Simulation summary

Crystal, Space group, System, Functional, Volume per atom [Å^3/atom]
Ti₂WNbO₈, "Immm, #71", "ε_[100] = +1.5%, uniaxial", r²SCAN, 11